Relaxed structures from a DFT study of a regular Si-O bond near the interface of SiO2 on Si0.5Ge0.5(001) strained to Si

They can include metastable forms and reference structures, such as a clean host or a free molecule. Learned potentials proposed many of the starting structures, and made any amorphous part.

A reaction's end (Ge44H9NO69Si89), relaxed in r2SCAN:
212
Lattice="10.8886 0 0 0 10.8886 0 0.5626 0.159 30.5215" pbc="T T T"
O 2.862 8.16 0.125
O 8.366 2.669 0.25
Si 4.391 4.13 0.614
Si 1.695 7.082 0.58
Si 3.936 9.32 0.615
Si 1.302 1.237 0.681
Si 9.133 9.085 0.74
Si 7.28 1.532 0.757
Si 7.488 7.344 0.757
Si 9.424 3.786 0.852
Si 2.803 5.392 1.853
Ge 5.614 8.232 1.938
Ge 5.704 2.781 2.034
Si 8.289 5.494 2.001
Ge 0.133 8.219 1.954
Si 2.801 10.88 1.98
Si 8.282 10.814 2.104
Ge 0.106 2.637 2.159
Ge 4.202 1.383 3.349
Ge 4.198 6.766 3.295
Si 1.529 4.088 3.381
Ge 9.701 6.79 3.422
Si 1.48 9.555 3.41
Ge 9.619 1.266 3.542
Si 6.996 4.153 3.461
Si 6.874 9.558 3.474
Si 2.867 8.18 4.724
Si 2.88 2.77 4.776
Si 8.313 2.766 4.835
Ge 0.165 5.399 4.84
Ge 5.543 5.436 4.821
Si 8.299 8.198 4.783
Ge 0.14 10.812 4.914
Ge 5.523 10.901 4.858
Ge 1.539 1.389 6.208
Ge 6.954 1.403 6.232
Si 4.182 4.091 6.226
Si 9.652 4.071 6.24
Ge 1.56 6.826 6.199
Ge 6.964 6.83 6.206
Si 4.144 9.515 6.202
Si 9.603 9.493 6.259
Ge 0.15 2.751 7.647
Ge 5.578 2.784 7.643
Si 2.86 5.434 7.627
Si 8.291 5.418 7.6
Ge 0.141 8.181 7.627
Ge 5.566 8.221 7.614
Si 2.831 10.863 7.608
Si 8.281 10.877 7.628
Ge 4.171 1.368 8.995
Ge 9.624 1.362 9.05
Si 1.535 4.094 9.034
Si 6.974 4.113 9.044
Ge 4.195 6.822 9.044
Ge 9.639 6.777 9.011
Si 1.501 9.545 9.031
Si 6.936 9.559 9.031
Si 2.879 2.76 10.422
Ge 11.023 5.398 10.432
Si 2.846 8.226 10.433
Si 8.288 8.183 10.37
Ge 5.542 10.904 10.426
Si 8.298 2.775 10.452
Ge 5.595 5.439 10.46
Ge 11.017 10.862 10.463
Ge 1.554 1.383 11.838
Ge 6.9 1.426 11.844
Si 4.208 4.088 11.845
Ge 1.527 6.799 11.82
Si 9.579 9.498 11.791
Si 4.161 9.589 11.839
Si 9.655 4.088 11.867
Ge 7.001 6.838 11.856
Si 8.204 10.83 13.14
Ge 11.066 2.759 13.25
Si 2.893 5.431 13.229
Ge 10.939 8.133 13.179
Ge 5.58 8.271 13.187
Ge 5.554 2.815 13.346
Si 8.337 5.437 13.274
Si 2.86 10.912 13.303
Ge 9.59 1.272 14.464
Si 1.44 9.463 14.514
Ge 4.266 6.852 14.591
Si 1.579 4.112 14.65
Si 7.011 4.162 14.719
Ge 9.633 6.809 14.749
Si 6.905 9.583 14.652
Ge 4.165 1.427 14.803
Si 10.926 10.754 15.817
Si 8.375 2.676 15.94
Si 2.787 8.177 15.905
Ge 11.115 5.419 16.104
Ge 5.817 5.724 16.092
Si 8.245 8.27 16.052
Si 3.022 3.027 16.203
Ge 5.616 10.935 16.171
O 1.066 0.93 16.521
Si 10.059 3.632 17.245
Si 3.935 9.633 17.279
Si 9.441 9.784 17.325
Si 7.327 1.212 17.432
Si 4.249 4.614 17.352
Si 1.852 6.611 17.377
Si 0.797 2.026 17.685
O 2.291 2.674 17.689
Ge 6.964 7.161 17.734
O 3.086 5.661 17.889
O 8.408 10.943 17.922
H 3.014 10.564 17.992
O 5.008 3.977 18.646
H 9.597 4.003 18.595
O 10.035 8.987 18.645
O 6.879 2.099 18.732
O 1.194 7.277 18.717
Si 5.303 8.567 18.768
O 0.355 1.194 19.008
Si 6.372 3.507 19.385
O 7.517 4.645 19.36
Si 10.7 7.71 19.415
O 9.687 6.439 19.463
O 5.872 9.903 19.604
Si 8.077 6.19 19.786
H 7.973 8.912 19.839
O 4.755 7.563 19.965
N 7.925 8.134 20.491
Si 11.004 1.295 20.597
O 5.926 3.171 20.903
O 11.046 8.241 20.919
O 9.422 1.258 20.996
H 7.068 8.246 21.018
O 0.77 2.679 21.068
Si 5.681 10.449 21.12
O 4.702 0.827 21.238
H 8.657 8.276 21.185
O 0.797 10.86 21.267
O 8.017 5.888 21.44
O 3.338 3.022 21.518
Si 4.651 7.669 21.579
Si 4.788 2.375 21.725
O 7.135 10.887 21.661
O 1.679 5.028 21.871
Si 11.029 9.527 21.906
Si 1.847 3.405 22.019
O 3.142 7.314 22.02
O 5.084 9.194 21.98
Si 8.636 0.354 22.092
O 9.458 9.842 22.22
O 5.68 6.647 22.289
Si 7.09 5.972 22.745
Si 2.411 6.113 22.817
O 5.247 2.435 23.28
O 0.868 9.184 23.296
O 6.923 4.496 23.37
O 8.622 1.093 23.515
O 1.518 2.867 23.504
O 3.552 5.283 23.615
O 1.405 6.714 23.921
O 7.691 6.94 23.911
Si 6.13 3.396 24.238
H 1.881 3.3 24.285
Si 0.695 8.063 24.451
O 10.036 7.734 24.691
Si 8.077 1.186 25.029
O 7.113 2.479 25.129
Si 3.869 5.1 25.18
Si 8.622 7.187 25.211
O 5.18 4.182 25.279
O 7.263 10.712 25.395
O 2.595 4.289 25.78
O 1.346 8.589 25.816
O 4.078 6.542 25.86
O 9.352 1.416 25.995
O 8.794 5.775 26
O 8.014 8.312 26.218
O 5.485 8.789 26.21
H 2.823 10.579 26.338
Si 6.933 9.504 26.432
O 0.778 2.641 26.686
Si 4.578 7.645 26.936
Si 2.157 9.421 26.944
Si 10.165 2.202 27.147
Si 2.039 3.554 27.111
O 9.377 3.583 27.494
Si 9.024 5.173 27.487
O 3.281 8.398 27.552
O 3.213 2.639 27.73
O 5.388 4.158 27.933
O 6.949 10.166 27.916
O 10.257 6.015 28.148
O 5.445 6.84 28.051
O 1.123 9.947 28.075
O 5.424 1.453 28.245
O 1.671 4.709 28.165
O 7.669 5.391 28.336
O 10.335 1.146 28.369
Si 4.626 2.836 28.49
Si 6.085 5.459 28.617
Si 6.188 0.225 28.988
Si 0.615 5.526 29.068
Si 11.018 10.738 29.08
O 9.912 9.707 29.674
O 1.431 6.733 29.765
H 7.752 7.284 29.846
O 5.116 10.208 29.801
O 7.274 0.903 29.966
O 4.412 3.148 30.07
O 10.888 4.505 30.142
H 2.421 2.261 30.16
O 5.804 5.372 30.218
O 0.92 0.319 30.404

A reaction's end (Ge44H9NO69Si89), relaxed in r2SCAN:
212
Lattice="10.8886 0 0 0 10.8886 0 0.5626 0.159 30.5215" pbc="T T T"
O 2.851 8.169 0.12
O 8.361 2.676 0.248
Si 4.406 4.14 0.646
Si 1.682 7.096 0.584
Si 3.924 9.33 0.607
Si 1.313 1.254 0.701
Si 7.494 7.36 0.745
Si 9.136 9.11 0.739
Si 7.276 1.548 0.775
Si 9.43 3.789 0.836
Si 2.79 5.396 1.853
Ge 5.609 8.237 1.922
Si 8.298 5.505 1.983
Ge 0.131 8.239 1.961
Si 2.805 10.888 1.988
Ge 5.717 2.799 2.066
Si 8.276 10.824 2.115
Ge 0.088 2.635 2.167
Ge 4.194 6.772 3.288
Ge 4.203 1.389 3.353
Si 1.519 4.088 3.378
Ge 9.698 6.797 3.415
Si 1.482 9.565 3.417
Si 7.015 4.173 3.469
Si 6.864 9.557 3.469
Ge 9.609 1.27 3.557
Si 2.862 8.181 4.725
Si 2.87 2.769 4.772
Si 8.308 2.772 4.846
Ge 0.154 5.398 4.833
Ge 5.543 5.443 4.817
Si 8.289 8.194 4.777
Ge 0.138 10.814 4.919
Ge 5.512 10.898 4.855
Ge 1.535 1.391 6.212
Ge 6.937 1.402 6.224
Si 4.179 4.087 6.212
Si 9.649 4.074 6.245
Ge 1.548 6.822 6.19
Ge 6.958 6.831 6.21
Si 4.136 9.514 6.204
Si 9.597 9.487 6.249
Ge 11.028 2.747 7.649
Ge 5.562 2.777 7.638
Si 2.851 5.424 7.607
Si 8.282 5.413 7.605
Ge 5.556 8.217 7.616
Ge 11.015 8.168 7.621
Si 2.821 10.859 7.612
Si 8.263 10.868 7.604
Ge 4.164 1.36 9.001
Ge 9.592 1.351 9.024
Si 1.534 4.09 9.022
Si 6.958 4.104 9.039
Ge 4.175 6.809 9.026
Ge 9.629 6.768 9.02
Si 1.482 9.533 9.021
Si 6.938 9.552 9.022
Si 2.856 2.748 10.419
Si 8.28 2.758 10.441
Ge 5.571 5.43 10.443
Ge 11.031 5.389 10.429
Si 2.829 8.207 10.418
Si 8.272 8.173 10.377
Ge 10.96 10.834 10.428
Ge 5.549 10.891 10.419
Ge 1.486 1.353 11.778
Si 4.186 4.088 11.832
Si 9.654 4.065 11.836
Ge 1.512 6.802 11.834
Ge 6.965 6.829 11.847
Si 9.564 9.475 11.81
Si 4.169 9.553 11.804
Ge 6.901 1.403 11.854
Ge 11.034 2.718 13.235
Si 2.892 5.44 13.233
Si 8.341 5.431 13.212
Ge 10.922 8.119 13.22
Ge 5.557 8.252 13.217
Si 8.196 10.804 13.171
Si 2.79 10.851 13.182
Ge 5.521 2.796 13.319
Ge 9.601 1.22 14.508
Si 1.469 9.446 14.53
Ge 4.008 1.389 14.636
Si 1.542 4.106 14.594
Si 7.033 4.145 14.635
Ge 4.236 6.857 14.658
Si 6.867 9.58 14.693
Ge 9.569 6.785 14.757
Si 10.936 10.681 15.849
Si 8.325 2.652 15.899
Ge 5.886 5.687 16.045
Si 2.724 8.136 16.027
Ge 5.373 10.932 16.025
Si 2.989 2.986 16.089
Ge 11.071 5.372 16.063
Si 8.21 8.259 16.121
O 0.996 0.768 16.766
Si 6.95 1.321 17.235
Si 10.021 3.576 17.201
Si 4.321 4.512 17.209
Si 1.827 6.434 17.429
Si 9.795 9.352 17.376
Si 3.928 9.587 17.376
O 2.277 2.689 17.582
O 3.182 5.577 17.637
Si 0.794 2.038 17.743
O 7.772 10.866 17.715
Ge 6.945 7.13 17.791
O 10.703 8.066 17.932
H 3.032 10.499 18.143
H 9.563 3.971 18.542
H 7.378 10.46 18.507
O 4.957 4.046 18.631
O 6.633 2.073 18.65
Si 5.325 8.506 18.876
N 9.699 10.063 18.945
H 9.323 0.102 19.021
O 1.359 6.513 19.009
O 0.483 1.519 19.236
Si 10.866 7.275 19.35
H 10.637 10.058 19.321
Si 6.239 3.452 19.387
O 7.51 4.457 19.453
O 9.638 6.233 19.548
Si 8.034 5.988 19.677
O 5.986 9.801 19.718
O 4.713 7.525 20.049
O 11.1 8.169 20.682
Si 10.969 1.302 20.773
O 5.788 3.146 20.889
O 9.357 1.171 21.034
O 7.751 6.343 21.248
Si 5.67 10.387 21.217
O 0.72 10.757 21.227
O 4.696 0.78 21.261
O 0.6 2.584 21.553
O 3.227 2.9 21.584
Si 4.562 7.661 21.66
Si 4.713 2.324 21.76
Si 10.953 9.363 21.763
O 7.076 10.858 21.834
O 4.936 9.198 22.043
Si 8.638 0.178 22.115
O 1.612 4.936 22.069
O 3.053 7.246 22.06
O 9.381 9.63 22.069
Si 1.823 3.326 22.277
O 5.544 6.69 22.486
Si 7.038 6.121 22.688
Si 2.394 6.054 22.931
O 7.007 4.558 23.133
O 0.806 9.005 23.141
O 5.253 2.499 23.279
O 8.815 0.829 23.574
O 3.573 5.225 23.669
O 1.711 2.816 23.797
O 7.744 6.972 23.873
Si 6.263 3.477 24.095
O 1.446 6.673 24.08
Si 0.705 8.062 24.444
H 2.18 3.269 24.506
O 10.066 7.737 24.783
O 7.308 2.541 24.888
Si 8.161 1.173 25.001
O 5.422 4.307 25.205
Si 4.021 5.098 25.207
Si 8.617 7.219 25.214
O 7.222 10.808 25.457
O 1.391 8.781 25.698
O 4.158 6.564 25.848
O 2.834 4.221 25.888
O 9.39 1.431 26.018
O 8.74 5.808 26.016
O 7.985 8.363 26.183
O 5.464 8.854 26.251
Si 6.92 9.557 26.449
H 2.905 10.658 26.444
O 0.801 2.713 26.698
Si 4.576 7.677 26.944
Si 2.173 9.484 26.926
Si 10.194 2.244 27.153
Si 2.083 3.574 27.166
O 9.371 3.608 27.486
Si 8.99 5.189 27.492
O 3.236 8.385 27.519
O 3.157 2.609 27.885
O 5.297 4.192 27.941
O 1.098 9.958 28.044
O 6.965 10.174 27.953
O 1.676 4.791 28.134
O 5.428 6.876 28.078
O 5.445 1.478 28.237
O 10.216 6.033 28.171
O 7.625 5.37 28.335
O 10.374 1.201 28.386
Si 4.617 2.834 28.537
Si 6.044 5.475 28.624
Si 6.184 0.243 28.999
Si 0.597 5.548 29.063
Si 11.038 10.77 29.072
O 9.923 9.758 29.684
O 1.39 6.756 29.785
H 7.762 7.294 29.834
O 5.088 10.233 29.792
O 7.251 0.915 29.998
O 4.481 3.116 30.126
O 10.906 4.484 30.119
H 2.441 2.331 30.235
O 5.787 5.387 30.228
O 0.984 0.33 30.376

A reaction's end (Ge44H9NO69Si89), relaxed in HSE06:
212
Lattice="10.8886 0 0 0 10.8886 0 0.5626 0.159 30.5215" pbc="T T T"
O 2.87 8.151 0.142
O 8.366 2.667 0.269
Si 4.397 4.137 0.618
Si 1.704 7.074 0.593
Si 3.939 9.311 0.631
Si 1.311 1.219 0.691
Si 9.143 9.086 0.749
Si 7.281 1.53 0.765
Si 7.502 7.338 0.775
Si 9.428 3.779 0.867
Si 2.814 5.393 1.867
Ge 5.623 8.224 1.947
Ge 5.703 2.778 2.039
Si 8.296 5.488 2.017
Ge 0.138 8.214 1.962
Si 2.798 10.862 1.996
Si 8.282 10.81 2.109
Ge 0.115 2.626 2.165
Ge 4.204 6.764 3.306
Ge 4.201 1.377 3.353
Si 1.538 4.083 3.384
Ge 9.706 6.787 3.431
Si 1.482 9.543 3.425
Ge 9.621 1.26 3.547
Si 6.997 4.149 3.468
Si 6.88 9.554 3.479
Si 2.872 8.175 4.734
Si 2.883 2.766 4.78
Si 8.315 2.763 4.837
Ge 0.172 5.392 4.842
Ge 5.547 5.432 4.828
Si 8.303 8.196 4.786
Ge 0.14 10.805 4.92
Ge 5.525 10.898 4.86
Ge 1.541 1.385 6.21
Ge 6.958 1.398 6.233
Si 4.183 4.087 6.229
Si 9.655 4.067 6.239
Ge 1.565 6.819 6.204
Ge 6.968 6.827 6.209
Si 4.146 9.512 6.204
Si 9.602 9.489 6.263
Ge 0.151 2.748 7.647
Ge 5.582 2.782 7.641
Si 2.864 5.428 7.631
Si 8.296 5.412 7.598
Ge 0.144 8.176 7.625
Ge 5.569 8.218 7.614
Si 2.834 10.858 7.608
Si 8.283 10.872 7.629
Ge 4.173 1.365 8.991
Ge 9.625 1.36 9.049
Si 1.538 4.09 9.033
Si 6.979 4.11 9.04
Ge 4.197 6.82 9.044
Ge 9.641 6.774 9.008
Si 1.503 9.541 9.027
Si 6.939 9.557 9.03
Si 2.881 2.757 10.416
Si 8.298 2.774 10.449
Ge 11.026 5.396 10.428
Si 2.845 8.225 10.429
Si 8.29 8.181 10.364
Ge 5.545 10.903 10.422
Ge 5.6 5.436 10.454
Ge 11.019 10.858 10.457
Ge 1.558 1.378 11.83
Ge 6.901 1.424 11.843
Si 4.208 4.086 11.835
Ge 1.528 6.798 11.818
Ge 7.004 6.837 11.849
Si 9.58 9.496 11.782
Si 4.158 9.59 11.83
Si 9.654 4.088 11.858
Si 8.207 10.824 13.131
Ge 11.068 2.758 13.235
Si 2.898 5.428 13.218
Ge 10.939 8.135 13.175
Ge 5.578 8.271 13.174
Ge 5.549 2.814 13.339
Si 8.339 5.435 13.262
Si 2.862 10.91 13.295
Ge 9.596 1.27 14.45
Si 1.444 9.466 14.509
Si 1.581 4.109 14.632
Ge 4.266 6.852 14.579
Si 6.902 9.581 14.638
Si 7.01 4.163 14.703
Ge 9.627 6.81 14.739
Ge 4.162 1.424 14.798
Si 10.925 10.752 15.809
Si 8.375 2.677 15.914
Si 2.791 8.177 15.895
Si 8.229 8.264 16.039
Ge 11.117 5.418 16.075
Ge 5.817 5.725 16.076
Si 3.011 3.026 16.191
Ge 5.617 10.931 16.16
O 1.054 0.914 16.542
Si 10.055 3.637 17.214
Si 4.244 4.613 17.333
Si 3.941 9.63 17.274
Si 9.428 9.779 17.299
Si 7.33 1.218 17.409
Si 1.85 6.607 17.355
Si 0.787 2.034 17.68
O 2.279 2.679 17.67
Ge 6.959 7.153 17.732
O 3.084 5.661 17.866
O 8.409 10.948 17.89
H 3.02 10.562 17.979
O 5.013 3.982 18.62
H 9.579 4.024 18.553
O 10.022 8.976 18.611
O 6.886 2.115 18.7
O 1.181 7.274 18.686
Si 5.3 8.565 18.772
O 11.23 1.237 19.019
Si 6.369 3.51 19.367
O 7.51 4.651 19.37
Si 10.696 7.712 19.39
O 9.686 6.441 19.459
O 5.865 9.9 19.607
Si 8.079 6.192 19.787
H 7.958 8.88 19.798
O 4.756 7.567 19.974
N 7.917 8.119 20.467
Si 10.992 1.316 20.605
O 5.907 3.157 20.875
O 11.056 8.259 20.882
O 9.413 1.271 21.009
H 7.056 8.227 20.983
O 0.754 2.693 21.094
Si 5.675 10.448 21.121
O 4.693 0.821 21.238
H 8.642 8.289 21.16
O 0.786 10.875 21.256
O 8.023 5.896 21.441
O 3.325 3.015 21.512
Si 4.657 7.673 21.586
Si 4.777 2.371 21.71
O 7.128 10.891 21.657
O 1.683 5.03 21.886
Si 11.023 9.534 21.877
Si 1.846 3.409 22.031
O 3.152 7.31 22.026
O 5.082 9.197 21.984
Si 8.63 0.347 22.087
O 9.448 9.833 22.177
O 5.696 6.664 22.296
Si 7.101 5.979 22.747
Si 2.411 6.12 22.826
O 5.243 2.444 23.259
O 0.852 9.191 23.269
O 6.917 4.502 23.36
O 8.629 1.052 23.524
O 1.532 2.87 23.516
O 3.545 5.293 23.63
O 1.399 6.733 23.915
O 7.711 6.931 23.918
Si 6.126 3.397 24.22
H 1.888 3.308 24.293
Si 0.694 8.086 24.437
O 10.041 7.757 24.703
Si 8.073 1.181 25.028
O 7.113 2.474 25.097
Si 3.872 5.094 25.188
Si 8.633 7.198 25.218
O 5.178 4.172 25.268
O 7.253 10.721 25.418
O 2.601 4.284 25.791
O 1.361 8.631 25.783
O 4.09 6.529 25.871
O 9.344 1.43 25.993
O 8.819 5.795 26.015
O 8.01 8.322 26.215
O 5.484 8.783 26.224
Si 6.926 9.506 26.444
H 2.84 10.599 26.366
O 0.778 2.638 26.689
Si 4.574 7.64 26.942
Si 2.16 9.431 26.938
Si 10.164 2.204 27.144
Si 2.035 3.552 27.117
O 9.384 3.59 27.493
Si 9.028 5.177 27.496
O 3.272 8.392 27.539
O 3.207 2.645 27.747
O 5.388 4.153 27.939
O 6.931 10.166 27.927
O 5.433 6.834 28.061
O 1.112 9.94 28.063
O 1.653 4.704 28.165
O 10.25 6.013 28.18
O 5.411 1.454 28.271
O 7.663 5.392 28.324
O 10.332 1.138 28.356
Si 4.619 2.84 28.503
Si 6.083 5.456 28.618
Si 6.181 0.227 29.004
Si 0.614 5.518 29.085
Si 11.019 10.736 29.072
O 9.922 9.71 29.686
O 1.444 6.711 29.784
O 5.119 10.212 29.827
H 7.773 7.265 29.867
O 7.27 0.906 29.975
O 4.403 3.167 30.076
H 2.469 2.243 30.196
O 10.893 4.502 30.162
O 5.813 5.369 30.218
O 0.933 0.326 30.383

A reaction's end (Ge44H9NO69Si89), relaxed in HSE06:
212
Lattice="10.8886 0 0 0 10.8886 0 0.5626 0.159 30.5215" pbc="T T T"
O 2.873 8.157 0.143
O 8.374 2.675 0.263
Si 4.418 4.156 0.632
Si 1.704 7.082 0.595
Si 3.94 9.318 0.635
Si 1.331 1.229 0.706
Si 9.154 9.111 0.747
Si 7.286 1.545 0.771
Si 9.447 3.782 0.848
Si 7.516 7.354 0.767
Si 2.816 5.4 1.87
Ge 5.63 8.228 1.945
Si 8.316 5.499 2
Ge 0.146 8.231 1.966
Si 2.809 10.867 2.01
Ge 5.722 2.798 2.055
Si 8.284 10.822 2.118
Ge 0.111 2.623 2.171
Ge 4.21 6.77 3.31
Ge 4.213 1.388 3.357
Si 1.541 4.082 3.385
Ge 9.714 6.796 3.428
Si 1.49 9.551 3.437
Si 7.022 4.167 3.471
Si 6.883 9.557 3.482
Ge 9.62 1.267 3.562
Si 2.876 8.178 4.743
Si 2.887 2.768 4.784
Si 8.319 2.774 4.848
Ge 0.176 5.395 4.841
Ge 5.558 5.437 4.831
Si 8.306 8.197 4.789
Ge 0.143 10.809 4.931
Ge 5.53 10.901 4.864
Ge 1.547 1.388 6.221
Ge 6.956 1.407 6.236
Si 4.192 4.086 6.23
Si 9.661 4.074 6.248
Ge 1.566 6.818 6.208
Ge 6.974 6.831 6.219
Si 4.15 9.517 6.213
Si 9.604 9.487 6.27
Si 2.869 5.425 7.628
Si 8.3 5.413 7.61
Ge 0.143 8.169 7.636
Ge 5.571 8.221 7.623
Si 2.835 10.858 7.622
Si 8.28 10.878 7.625
Ge 0.152 2.75 7.655
Ge 5.577 2.777 7.654
Ge 4.168 1.364 9.016
Ge 9.623 1.354 9.049
Si 1.544 4.089 9.035
Si 6.981 4.104 9.047
Ge 4.195 6.815 9.045
Ge 9.641 6.769 9.031
Si 1.506 9.533 9.037
Si 6.937 9.573 9.031
Si 2.864 2.753 10.436
Ge 11.042 5.387 10.442
Si 2.846 8.212 10.44
Si 8.29 8.205 10.362
Ge 5.537 10.893 10.446
Si 8.297 2.759 10.454
Ge 5.596 5.43 10.453
Ge 11.013 10.85 10.458
Ge 1.537 1.36 11.847
Si 4.196 4.091 11.838
Ge 1.53 6.797 11.845
Ge 6.983 6.87 11.822
Si 9.59 9.491 11.803
Ge 6.903 1.411 11.86
Si 9.673 4.057 11.854
Si 4.148 9.57 11.855
Si 2.906 5.432 13.247
Si 8.368 5.483 13.165
Ge 10.951 8.139 13.211
Ge 5.557 8.251 13.216
Si 8.214 10.812 13.155
Ge 11.042 2.707 13.281
Ge 5.522 2.801 13.33
Si 2.813 10.863 13.31
Ge 9.571 1.22 14.542
Si 7.007 4.253 14.549
Si 1.588 4.083 14.628
Si 1.404 9.462 14.614
Ge 9.619 6.788 14.73
Ge 4.223 6.875 14.665
Si 6.923 9.547 14.661
Ge 4.125 1.373 14.767
Si 8.319 2.819 15.779
Ge 5.872 5.712 16.042
Si 2.744 8.181 16.043
Si 10.843 10.678 15.977
Ge 11.134 5.417 16.055
Si 8.256 8.235 16.077
Ge 5.586 10.893 16.12
Si 3.002 2.962 16.178
O 1.013 0.852 16.637
Si 10.025 3.642 17.139
Si 7.156 1.447 17.209
Si 4.334 4.519 17.238
Si 1.879 6.476 17.445
Si 3.992 9.612 17.374
Si 9.625 9.386 17.549
O 8.484 0.551 17.644
Si 0.742 2.048 17.688
O 2.237 2.69 17.656
O 3.212 5.599 17.677
Ge 6.965 7.142 17.774
O 10.721 8.246 18.066
H 3.121 10.576 18.102
H 9.536 4.019 18.474
H 8.762 0.678 18.56
O 6.706 2.092 18.636
O 5.01 4.058 18.642
Si 5.341 8.516 18.888
O 1.381 6.574 19.011
O 11.142 1.343 19.063
N 8.872 9.583 19.108
H 7.919 9.899 19.195
Si 6.284 3.45 19.394
Si 10.893 7.314 19.38
O 7.545 4.463 19.488
O 9.662 6.265 19.537
Si 8.059 5.999 19.676
O 5.942 9.815 19.744
H 9.066 8.931 19.848
O 4.746 7.515 20.049
Si 10.92 1.258 20.65
O 11.064 8.164 20.747
O 5.819 3.094 20.878
O 9.331 1.173 21.027
O 7.774 6.362 21.248
Si 5.651 10.373 21.247
O 0.717 10.77 21.176
O 4.681 0.765 21.318
O 0.658 2.588 21.269
O 3.251 2.921 21.559
Si 4.571 7.645 21.655
Si 4.72 2.321 21.759
Si 10.976 9.404 21.778
O 7.074 10.821 21.843
O 1.599 4.936 21.978
O 3.056 7.231 22.022
Si 8.625 0.197 22.126
Si 1.792 3.32 22.138
O 4.929 9.176 22.066
O 9.405 9.668 22.1
O 5.552 6.671 22.478
Si 7.052 6.121 22.683
Si 2.36 6.046 22.87
O 7.018 4.559 23.13
O 0.839 9.077 23.156
O 5.247 2.519 23.276
O 8.774 0.873 23.572
O 1.561 2.795 23.642
O 3.515 5.223 23.641
O 7.748 6.967 23.875
O 1.382 6.677 23.983
Si 6.249 3.497 24.092
H 2.01 3.218 24.379
Si 0.702 8.076 24.413
O 10.056 7.788 24.743
O 7.272 2.559 24.909
Si 8.13 1.194 25.008
O 5.388 4.34 25.173
Si 3.971 5.1 25.174
Si 8.628 7.242 25.204
O 7.204 10.821 25.461
O 1.403 8.722 25.696
O 2.795 4.202 25.843
O 4.102 6.56 25.828
O 9.363 1.448 26.017
O 8.79 5.844 26.018
O 7.987 8.384 26.166
O 5.465 8.83 26.225
Si 6.905 9.559 26.44
H 2.875 10.646 26.402
O 0.801 2.687 26.677
Si 4.564 7.663 26.917
Si 2.166 9.467 26.909
Si 10.191 2.243 27.144
Si 2.074 3.563 27.139
O 9.396 3.624 27.475
Si 9.012 5.205 27.489
O 3.248 8.395 27.511
O 3.163 2.622 27.863
O 5.33 4.166 27.927
O 6.932 10.168 27.945
O 5.418 6.847 28.035
O 1.088 9.946 28.02
O 1.655 4.771 28.109
O 10.224 6.038 28.198
O 5.423 1.467 28.266
O 7.634 5.382 28.308
O 10.373 1.189 28.366
Si 4.614 2.837 28.534
Si 6.054 5.465 28.598
Si 6.182 0.238 29.013
Si 0.61 5.534 29.07
Si 11.044 10.765 29.058
O 9.939 9.759 29.694
O 1.432 6.721 29.794
O 5.111 10.231 29.833
H 7.782 7.275 29.86
O 7.266 0.917 29.989
O 4.459 3.151 30.112
O 10.92 4.481 30.133
O 5.797 5.39 30.202
O 1.006 0.334 30.346
H 2.501 2.299 30.262
